{"compound": "HgC4N2H4Br2", "space_group": "Imma, #74", "method": "r²SCAN+rVV10", "electron occupation of the 1s subshell per hydrogen atom": 0.6, "band center ε_1s − E_VBM of occupied H states [eV]": -6.35, "electron occupation of the 4p subshell per bromine atom": 5.6, "band center ε_4p − E_VBM of occupied Br states [eV]": -1.48}
{"compound": "Cs1 I6 Pa1", "space_group": "R-3m, #166", "method": "r²SCAN+rVV10", "mean Cs Bader volume [Å^3]": 42.3, "mean Pa Bader volume [Å^3]": 20.7, "mean I Bader volume [Å^3]": 52.4}
{"compound": "As1 La4 N2 Sb2", "space_group": "C2/m, #12", "method": "r²SCAN+rVV10", "L* value": 59, "redness (a*)": 0.00, "b* value": -6, "colour coordinate C* (CIELAB)": 6}
{"compound": "Al4 Au3 Ge1 La2", "space_group": "P-4m2, #115", "method": "r2SCAN", "density of states at the Fermi energy [per eV per atom]": 0.34}
{"compound": "CoCl2·H2O", "space_group": "Pna2_1, #33", "method": "r²SCAN+U+rVV10 shifted to the HSE06 gap", "n (E ∥ a, λ = 589 nm)": 1.79, "b-axis refractive index at 589 nm": 1.76, "index of refraction along c at a wavelength of 589 nm": 1.79}
{"compound": "Au1 Br2 Cs1", "space_group": "R-3m, #166", "method": "r²SCAN+rVV10", "V/N [Å^3/atom]": 54.2}
{"compound": "Sc3Au", "space_group": "Immm", "method": "r2SCAN", "V/N [Å^3/atom]": 21.7}
{"compound": "At1 Ga1 O6 Sr1", "space_group": "P-31c, #163", "method": "r2SCAN", "mean Sr Bader volume [Å^3]": 17.9, "mean Ga Bader volume [Å^3]": 7.0, "mean At Bader volume [Å^3]": 11.4, "mean O Bader volume [Å^3]": 15.6}
{"compound": "Mg1 Sc1 Zn17", "space_group": "R3m, #160", "method": "r2SCAN", "density of states at the Fermi energy [per eV per atom]": 0.23}
{"compound": "Bi2 P1 Zr6", "space_group": "P-62m, #189", "method": "r2SCAN", "real part of the dielectric constant at a wavelength of 633 nm": -1.5, "imaginary permittivity ε″ at 633 nm": 25}
{"compound": "Cu1 Sc1 Zn1 Zr1", "space_group": "F-43m, #216", "method": "r2SCAN", "imaginary part of the dielectric constant due to interband transitions at 3 eV": 12, "imaginary part of the dielectric constant due to interband transitions at 5 eV": 8.3}
{"compound": "In2 Na1 Pa1 Te4", "space_group": "P2/m, #10", "method": "r²SCAN+rVV10", "average net Bader charge per Na atom [e]": 0.85, "average net Bader charge per In atom [e]": 0.63, "average net Bader charge per Pa atom [e]": 1.81, "average net Bader charge per Te atom [e]": -0.98}
{"compound": "AuSbS2", "space_group": "C2/c", "method": "HSE06", "calculated band gap [eV]": 1.72}
{"compound": "arsenopyrite-type FeAsSe", "method": "r2SCAN", "electron occupation of the 4p subshell per selenium atom": 4.2, "band center ε_4p − E_VBM of occupied Se states [eV]": -4.33}
{"compound": "Fe1 Ge1 La4", "space_group": "P-1, #2", "method": "r2SCAN", "mean La Bader volume [Å^3]": 30.2, "mean Fe Bader volume [Å^3]": 24.2, "mean Ge Bader volume [Å^3]": 34.2}
{"compound": "Mg1 Pd1 Pt1 Y1", "space_group": "F-43m, #216", "method": "r2SCAN", "DOS at E_F with SOC [per eV per atom]": 0.53}
{"compound": "Li2 Rb2 Te4 Th1", "space_group": "C2/m, #12", "method": "r²SCAN+rVV10", "stiffness matrix element C46 [GPa]": 1.6}
{"compound": "F6 Lu1 U1", "space_group": "Fm-3m, #225", "method": "r²SCAN+U", "electron occupation of the 5f subshell per uranium atom": 3.2, "band center ε_5f − E_VBM of occupied U states [eV]": -0.02, "electron occupation of the 2p subshell per fluorine atom": 5.5, "band center ε_2p − E_VBM of occupied F states [eV]": -6.88}
{"compound": "Na3LiTi2Se6", "space_group": "C2/m", "method": "r²SCAN shifted to the HSE06 gap", "calculated excess of the optical onset over the energy gap [eV]": 0.32, "direct optical absorption onset E_onset at 10 μm⁻¹ [eV]": 1.79, "α_dir(589 nm) [per μm]": 39, "ideal solar conversion efficiency of a 0.5 micron thick PV cell without phonon-assisted absorption [%]": 22.7}
{"compound": "Rb4Tc6S13", "space_group": "C2/c", "method": "r2SCAN", "shear modulus G [GPa]": 12.0, "Young's modulus of elasticity [GPa]": 31.6, "Poisson's ratio ν": 0.32, "crystallographic density D_x [g/cc]": 3.92, "bulk modulus of elasticity [GPa]": 28.0, "Ranganathan–Ostoja-Starzewski anisotropy index": 2.5}
{"compound": "Li2 Mn1 N2", "space_group": "P-3m1, #164", "method": "r2SCAN", "electron effective mass for density of states calculations [mₑ]": 3.4, "CB effective density of states at 300 K [cm^-3]": 1.6e+20, "splitting between the lowest CB and the next like-spin CB [eV]": 0.06, "effective hole mass [mₑ]": 1.3, "DOS effective mass m*_DOS (holes) [mₑ]": 2.6, "effective density of states in the valence band at 300 K [cm^-3]": 1e+20}
{"compound": "HfMoSi", "space_group": "Pnma", "method": "r2SCAN", "formation energy from the elements [eV per atom]": -0.74}
{"compound": "Br3 Cs2 F2 Rb3", "space_group": "I4/mmm, #139", "method": "r²SCAN+rVV10", "electron effective mass for density of states calculations [mₑ]": 0.47, "CB effective density of states at 300 K [cm^-3]": 8e+18, "energy separation to the next conduction band [eV]": 0.88, "effective hole mass [mₑ]": 6.0, "DOS effective mass m*_DOS (holes) [mₑ]": 9.8, "effective density of states in the valence band at 300 K [cm^-3]": 7.7e+20}
{"compound": "Ir4 Mg1 Y1", "space_group": "F-43m, #216", "method": "r2SCAN", "imaginary part of the dielectric constant due to interband transitions at 3 eV": 7.5, "imaginary part of the dielectric constant due to interband transitions at 5 eV": 7.1}
{"compound": "Cl8 In1 Ti2", "space_group": "C2/m, #12", "method": "r²SCAN+U+rVV10", "electron effective mass for density of states calculations [mₑ]": 13, "CB effective density of states at 300 K [cm^-3]": 1.1e+21, "splitting between the lowest CB and the next like-spin CB [eV]": 0.75, "effective hole mass [mₑ]": 24, "DOS effective mass m*_DOS (holes) [mₑ]": 12, "effective density of states in the valence band at 300 K [cm^-3]": 1e+21}
{"compound": "Li2 Pt1 Sb1", "space_group": "F-43m, #216", "method": "r2SCAN", "imaginary part of the dielectric constant due to interband transitions at 3 eV": 6.3, "imaginary part of the dielectric constant due to interband transitions at 5 eV": 9.7}
{"compound": "Heusler compound Ru2CrSi", "method": "r2SCAN", "VB1–VB2 splitting in the spin channel of the VBM [eV]": 0.07}
{"compound": "Ag2 Ca1 In2", "space_group": "P4/nmm, #129", "method": "r2SCAN", "formation energy from the elements [eV per atom]": -0.28}
{"compound": "C15H11Cl2NOS", "space_group": "P-1, #2", "method": "HSE06", "calculated band gap [eV]": 4.38}
{"compound": "YbPdPb", "space_group": "P-62m", "method": "r2SCAN", "remark": "metallic, and in good metals electrons carry most of the heat", "Pugh's ratio B/G": 2.68, "longitudinal sound velocity [km/s]": 3.07, "transverse elastic wave velocity v_t [km/s]": 1.53, "average sound velocity [km/s]": 1.72, "Debye temperature T_D [K]": 181, "amorphous limit of the lattice thermal conductivity [W/(m·K)]": 0.43}
{"compound": "Ag2 Ce1 Cl9 K3", "space_group": "P-3m1, #164", "method": "r²SCAN+rVV10", "distance to the convex hull [meV/atom]": 64, "cohesive energy (E_coh) [eV per atom]": 3.52, "crystallographic density D_x [g/cc]": 2.99}
{"compound": "C26H18Br2Cl2CuN4O6S2", "space_group": "P-1", "method": "r²SCAN+rVV10", "average net Bader charge per Br atom [e]": -0.06, "average net Bader charge per Cl atom [e]": -0.25}